{"compound": "TS2 (SiF₃-Ge(GeH₃)₃ + HF, Si–Ge cleavage, SiGe cluster model, aq.)", "system": "3 further explicit waters, etchant at 1 mol/L, associative path; at this point: Si-Ge breaks", "method": "ωB97M-V/SMD//B3LYP-D4", "Si-Ge Wiberg bond order (bond to the leaving group)": 0.17, "intrinsic atomic orbital charge on the central Si [e]": 2.13, "intrinsic atomic orbital charge on the leaving Ge [e]": -0.45}